Crystal	System	Method	Remark	Electron affinity (EA) [eV]
HfPtSe4	sheet	PBE0@PBE	-	4.43
Hf1 Pt2 S1 Se5	free-standing 2D crystal, -2% uniaxial strain along a shortest lattice vector	HSE06@PBE	doubtful	4.55
Bi1 Br6 V1	free-standing 2D crystal, +3% uniaxial strain along a shortest lattice vector	HSE06	-	5.13
Cd1 F2	free-standing 2D crystal	HSE06	-	4.24
WMoTe4	sheet, -1% biaxial strain in its plane	PBE0@PBE	-	2.93
Se1 Sn1	free-standing 2D crystal, +2.4% biaxial strain in its plane	PBEsol	-	3.64
ordered InTe0.5Se0.5	free-standing 2D crystal	PBEsol	doubtful	4.20
In1 S1	free-standing 2D crystal	HSE06	-	3.39
Al2 As3 Bi2 Br3	free-standing 2D crystal	optB86b-vdW	doubtful	4.42
Bi1 Sb1 Te3	free-standing 2D crystal, +0.8% biaxial strain in its plane	PBE+rVV10L	-	4.42
Mo1 S2	free-standing 2D crystal	LDA	-	4.58
As1 Cl1 Mg1 Zn1	free-standing 2D crystal, +0.5% biaxial strain in its plane	PBEsol+D3(BJ)	doubtful	4.32
Ga1 Te1	free-standing 2D crystal	HSE06@PBE	-	3.49
BiSb3Se2Te4	sheet, +1% uniaxial strain along a shortest lattice vector	TPSS	-	4.41
Mo1 Se2	free-standing 2D crystal, -3% biaxial strain in its plane	PBE	-	3.74
ordered HfTe1.5S1.5	free-standing 2D crystal, +3% biaxial strain in its plane	r2SCAN	doubtful	4.47
Ag1 Bi1 Cl4	free-standing 2D crystal	PBE+D3	-	4.50
Bi2Sb2SeTe5	sheet, +1.5% uniaxial strain along a shortest lattice vector	HSE06+D3(BJ)	-	4.44
Bi2 Te3	free-standing 2D crystal	r2SCAN	-	4.40
Hf1 S2 Se2 Ti1	free-standing 2D crystal, +6% biaxial strain in its plane	PBE	doubtful	5.51
Cl1 Cr1 P1	free-standing 2D crystal	HSEsol	doubtful	5.32
Sb2 Te3	free-standing 2D crystal	HSE06	-	4.14
Bi1 Sb1 Sn1 Te4	free-standing 2D crystal, +2% biaxial strain in its plane	PBE	-	4.53
In2 S3 Sc2 Se1 Te2	free-standing 2D crystal	r2SCAN	doubtful	5.19